Calculated properties

[transition-state theory on optB88-vdW//r2SCAN+rVV10 (no better than guessing on published processes)] pair of bare Mo(110) and, as its reference, amorphous SiO2 with 4.1 OH/nm², initial uptake of Mo(CO)6 after the inhibitor HCOOH (100 Pa; a layer with a one-molecule gap in each cell wherever it stays), precursor pressure of 10 Pa (remark: r2SCAN+rVV10 missed its lab check on sticking probabilities; first steps on ideal surfaces, not a film's selectivity; one patch of a glass that a learned potential made; the slab has a lower form; this approach missed its lab check on selectivity; uptake on SiO2 is rough): log10 of the uptake rate on Mo(110) over that on SiO2 (150 °C) = -5.7, log10 of the uptake rate on Mo(110) over that on SiO2 (250 °C) = -5.1